the reaction Ir(CH2CHCHCH2)(Cp)* → Ir(CH2CHCCH2)(Cp)* + H* on Ir(111) precovered with 5.6 NH per nm², 1.61 nm² cell by rev-vdW-DF2 (remark: this method missed its lab check on clean surfaces' barriers; the layer has a lower arrangement that the search missed; counts from the reactant's rearranged layer; the top may be too high, as its layer is in a higher form than the reactant's; the search may have missed a lower arrangement of the layer; it binds differently on the clean surface) -> energy of the transition state less that on the clean surface, both relative to the gas 0.94 eV
interstitial H atom near the interface of HfO2 with GaN(0001), 4.6 Å into amorphous HfO2 from interface 2, N face (000-1) of GaN against HfO2, bonded to 1 O at charge +1 and to 3 Hf at charge -1 by HISS (remark: one site in one model; the same calculation in HSE06 missed its lab check) -> transition level above valence band of GaN (+1/-1) 3.13 eV
V_O–NH complex near the a-HfO2/monolayer WSe2 interface, distance from interface 1 into the amorphous HfO2: 2.0 Å by HISS (remark: one site in one model; one charge is only metastable; the passivant doesn't stay bonded at the defect; the same calculation in HSE06 missed its lab check) -> transition level above valence band of monolayer WSe2 (0/-1) 4.58 eV, transition level above valence band of monolayer WSe2 (0/-2) 2.29 eV, transition level above valence band of monolayer WSe2 (-1/-2) -0.01 eV
In-Ga-Zn oxide (amorphous, 3:2:1 metal atomic ratio), O atom (neighbours Ga at 1.80 Å (which has 4 O), Ga at 1.88 Å (5 O), Ga at 1.96 Å (6 O)), no defects, quench #2, broadening = 1 eV, energy calibrated to expt. ZnO peak by LAK with a full core hole on r²SCAN geometries (remark: not checked against measurements; a learned potential made the glass) -> peak cross-section of the O K-edge absorption (1st of 3 peaks) 1.11 Mb, peak cross-section of the O K-edge absorption (2nd of 3 peaks) 1.05 Mb, peak cross-section of the O K-edge absorption (3rd of 3 peaks) 0.56 Mb
monoclinic HfO2 with a fluorinated (001) face carrying bridging fluorine at an areal density of 7.6 nm⁻², F atom (bonded to Hf of the surface) of reacted SiF4 (split into F3Si (on Hf and O) and F (on Hf)), coverage = 0.95/nm2 by r²SCAN on r²SCAN+rVV10 geometries (remark: one of several forms of this termination; the surface is metastable, as it has a lower form; other products may be lower) -> Bader charge of F (ground state) -0.68 e, Bader charge of F (with the core hole, counting its charge) 0.04 e, adsorbate's gain of Bader electrons with the core hole (which overstates the charge transfer) 0.25
CF* → C* + F* on C-precovered Ru(0001) (3.9 C atoms/nm²), in-plane cell area 1.02 nm² by harmonic transition-state theory on rev-vdW-DF2 (remark: this method missed its lab check on clean surfaces' barriers; the layer rearranges into a higher form than its reference, and a lower one may exist; the search may have missed a lower arrangement of the layer) -> log10 of the forward rate constant in s⁻¹ (200 °C) -1.2, log10 of the forward rate constant in s⁻¹ (300 °C) 1.3, log10 of the forward rate constant in s⁻¹ (400 °C) 3.0, log10 of the backward rate constant in s⁻¹ (300 °C, per site at unit coverages) 3.7
N interstitial near the amorphous Al2O3/amorphous InGaZn4O7 interface, 1.7 Å past interface 1 into the amorphous InGaZn4O7, for q = +3 bound to 1 Al + 2 O, for q = -1 bound to 1 O + 3 Zn by TASK (remark: one site in one model; its depth differs with its charge; the same calculation in HSE06 missed its lab check) -> effective correlation energy U (charge 0) 0.88 eV
amorphous InGaO_x (In/Ga = 1/5), O atom (of a hydroxyl; neighbours Ga at 1.95 Å (which has 4 O), In at 2.23 Å (6 O); H at 0.982 Å; 0.98 Å from the defect) at an O vacancy holding two H (charge +2; as one H on metal and a hydroxyl; the missing O was bonded to 1 In and 2 Ga; nearest metals Ga at 1.8 Å, Ga at 1.9 Å, In at 2.3 Å, Ga at 3.1 Å and Ga at 3.3 Å) by r²SCAN (remark: such values missed their lab check; a learned potential made the glass; the sign means little, as η is near 1) -> quadrupole coupling C_Q of ¹⁷O 5.59 MHz, field-gradient asymmetry η 0.85
TiAlN2 (space group I41/amd), Pd migration by the vacancy mechanism, an ordered alloy, on N's site, paired with a vacancy of N by PBEsol on r²SCAN geometries (remark: not checked against measurements) -> solute-vacancy binding energy (positive if they attract) 0.89 eV
amorphous GaZnO_x (Ga/Zn = 5/1), Zn atom (bonded to 4 O; 3.74 Å from the defect) at an O vacancy (charge +2; the missing O was bonded to 2 Ga and 1 Zn; nearest metals Ga at 1.8 Å, Zn at 2.4 Å, Ga at 2.5 Å, Ga at 3.2 Å and Ga at 3.5 Å) by HSE06 on r²SCAN geometries (remark: such values missed their lab check; a learned potential made the glass) -> quadrupole coupling C_Q of ⁶⁷Zn 15.0 MHz
corundum (Al2O3), La–Y defect pair (La_Al–Y_Al), charge -1, spin 1/2, about C1 symmetry, nucleus: O with 3 Al at 1.78 to 1.97 Å and 1 La at 2.18 Å, 3.19 Å from the atom with the most spin by HSE -> net p spin on the atom (in its PAW sphere) 0.028 electrons
CaTiO3-based perovskite alloy with 1 Sr on the Ca sublattice and 1 Zr on the Ti sublattice per 8 formula units, single SQS, zero stress, space group P1, pseudocubic axes with a ≤ b ≤ c by LDA (remark: the same calculation in PBEsol on the r2SCAN+rVV10 structure missed its lab check) -> optical permittivity along a 6.03, optical permittivity along b 6.00, optical permittivity along c 5.98